Simulation summary

| compound | symmetry | theory | static dielectric constant κ |
|---|---|---|---|
| Na2CuP | Cmcm | r2SCAN | 14.3 |